First-principles data

| Crystal | Case | Functional | Remark | Result |
|---|---|---|---|---|
| clean W(110) surface | reaction [C4H10O3P]* + MoOCl4 → Cl* + [C4H10O3P]MoOCl3* at a full inhibitor layer of butylphosphonic acid (bound by BuPO3H2 → PC4H10O3* + ½ H2; 5.4 per nm²), less one molecule per cell,, 1.48 nm² cell | rev-vdW-DF2//r²SCAN+rVV10 | not checked against measurements; from a constrained structure, not a true saddle; the reference layer relaxed to a lower form | apparent barrier (transition state vs. separated reactants) -1.10 eV |
| tetragonal P42/nmc HfO2 with Si substituting 6.25% of the cations | clamped to the polar phase's (111) plane at -3% biaxial strain, in its own lowest orientation, one quasi-random Hf30Si2O64 cell | DFT (LDA) | not checked against measurements; the tetragonal cell is distorted, and is tetragonal only on average | shortest pseudocubic lattice parameter 4.984 Å; intermediate pseudocubic lattice parameter 5.034 Å; pseudocubic long-axis length 5.155 Å |
| a-SiO2 (1.4 free OH nm⁻²) | etch step (*O)SiF3 + HF(g) → *OH + SiF4(g) (HF breaking the last Si-O back bond; once the site has reacted with 2 HF), at the Si that starts bonded to F at 1.56, F at 1.57, F at 1.58 and O at 1.59 Å, whose 1.59 Å bond breaks, 1.45 nm² cell | HSE06-D3(BJ)//r²SCAN+rVV10 with a ωB97M-V cluster correction | r2SCAN+rVV10 missed its lab check on barriers; one patch of a glass that a learned potential made; one site of one small amorphous model; the surface is metastable, as it has a lower form | intrinsic activation barrier (referenced to the adsorbed reactants) 1.28 eV; E(TS) − E(separated reactants) 0.75 eV; reverse barrier from the adsorbed products 0.95 eV; effective activation energy E_a,eff (largest rise from any state to any subsequent state, desorption included) 1.28 eV |
| initially clean NiAl(110) after adsorption of 17.3 N atoms per nm² | reaction N(g) → N(surface), 0.92 nm² cell | r²SCAN+rVV10 | this method missed its lab check; a rebuilt layer, which a real surface needn't reach | mean ΔE_rxn from zero up to this coverage -5.38 eV |